{"formula": "Ag3Bi3SnS8", "sg": "R-3m", "xc": "r²SCAN shifted to the HSE06 gap + spin-orbit coupling", "calculated blueshift of the absorption onset from the bandgap [eV]": 0.58, "direct absorption edge (α = 10 μm⁻¹) [eV]": 1.74, "α_dir(589 nm) [per μm]": 28, "ideal solar cell efficiency η (thickness L = 0.5 μm, direct absorption) [%]": 17.2}
{"formula": "LiLaPaN3", "sg": "Cmcm", "xc": "r²SCAN + spin-orbit coupling", "spin splitting of the valence band [meV]": 0.00, "k-linear spin-splitting coefficient of the valence band [eV Å]": 0.00, "conduction-electron spin splitting [meV]": 0.00, "spin-splitting strength α in the conduction band [eV Å]": 0.00}
{"formula": "C12H8Ag2N4", "sg": "C2/c, #15", "xc": "r²SCAN+rVV10", "V/N [Å3/atom]": 10.0}
{"formula": "cesium thallium cobalt bromide (CsTlCo2Br8)", "sg": "P-1, #2", "xc": "r²SCAN+U+rVV10", "conduction-band effective mass [mₑ]": 22.00}
{"formula": "rubidium barium plutonium bromide (RbBaPuBr6)", "sg": "P-31c, #163", "xc": "r²SCAN+U", "nearest-neighbour Pu–Br distance [angstrom]": 2.89, "nearest-neighbour Ba–Br distance [angstrom]": 3.23, "nearest-neighbour Rb–Br distance [angstrom]": 3.47}
{"formula": "BiI2Br", "sg": "C2/m, #12", "xc": "r²SCAN", "band gap E_g neglecting spin-orbit coupling (r2SCAN) [eV]": 2.53}
{"formula": "RaCrF6", "sg": "C2/m", "xc": "r²SCAN+U", "⟨V_Bader⟩(Ra) [Å^3]": 26.4, "⟨V_Bader⟩(Cr) [Å^3]": 6.3, "⟨V_Bader⟩(F) [Å^3]": 14.2}
{"formula": "Hf3Ru3Ge2Si", "sg": "P-62m, #189", "xc": "r²SCAN", "bulk resistivity times mean free path along the axis where the product is largest [×10⁻¹⁶ Ω m²]": 54.8}
{"formula": "Mg5In", "sg": "P-62m", "xc": "r²SCAN", "In 5s projected DOS at the Fermi level (states/eV per In atom)": 0.16, "In 5p projected DOS at the Fermi level (states/eV per In atom)": 0.29}
{"formula": "rubidium molybdenum selenide (Rb2MoSe4)", "sg": "Pnma, #62", "xc": "r²SCAN+rVV10", "⟨V_Bader⟩(Rb) [Å^3]": 28.2, "⟨V_Bader⟩(Mo) [Å^3]": 16.5, "⟨V_Bader⟩(Se) [Å^3]": 38.9}
{"formula": "La(HCO2)3", "sg": "R3m, #160", "xc": "HSE06", "calculated smallest valence-to-conduction band separation at the same k-point [eV]": 6.16, "calculated band gap in the presence of spin-orbit coupling [eV]": 6.10}
{"formula": "Sc-Mg-Ag compound Sc3Mg2Ag4", "sg": "P-3m1, #164", "xc": "r²SCAN", "remark": "metallic, and in good metals electrons carry most of the heat", "B/G": 2.73, "longitudinal sound velocity v_L [km/s]": 4.33, "sound velocity v_T (shear mode) [km/s]": 2.15, "average speed of sound [km/s]": 2.41, "θ_D [K]": 266, "lower limit of lattice thermal conductivity [W/mK]": 0.66}